Calculated properties

Crystal & Space group & Case & Method & Remark & Surface energy [J/m²] \\
\hline
SrPtH4 & Immm & (001) surface, 7.0 Å film & WC & doubtful: it includes the strain energy of another functional's geometry & 0.27 \\
CaRu₂GeAs & I4mm, No. 107 & (100) slab, film thickness 8.4 Å & SevenNet-l3i5 (machine-learned potential) & - & 1.41 \\
Sr6MgAg & I4/mmm & (100) surface, 5.7 Å film & MACE-MPA-0 (machine-learned potential) & - & 0.31 \\
Ru₅Rh & P6̄m2, No. 187 & (112̄0) slab, film thickness 5.4 Å & HSE06 & doubtful: it includes the strain energy of another functional's geometry & 3.56 \\
Sc₃Cu₄Si₂ & P6̄2m, No. 189 & (101̄0) slab, film thickness 11.0 Å & WC & doubtful: it includes the strain energy of another functional's geometry & 2.10 \\
Sc₅As₄Se & I4/m, No. 87 & (110) slab, film thickness 18.1 Å & r2SCAN+D3(BJ)-ATM & - & 1.40 \\
NH4At & P-43m & (110) surface, 12.3 Å film & PET-MAD-S 1.6 (machine-learned potential) & - & 0.14 \\
Ti3MoRh & Cmcm & (001) surface, 8.8 Å film & HSE12s & doubtful: it includes the strain energy of another functional's geometry & 2.35 \\
BeZn₂SSe₂ & Imm2, No. 44 & (100) slab, film thickness 7.6 Å & PBEsol & - & 0.42 \\
CsRbAuP & Ama2, No. 40 & (010) slab, film thickness 11.4 Å & LDA & doubtful: it includes the strain energy of another functional's geometry & 0.63 \\
Ag₂Al & C2/c, No. 15 & (001) slab, film thickness 11.5 Å & PBEsol & - & 0.98 \\
Pt₈Al & I4/mmm, No. 139 & (100) slab, film thickness 4.1 Å & LDA & doubtful: it includes the strain energy of another functional's geometry & 2.96 \\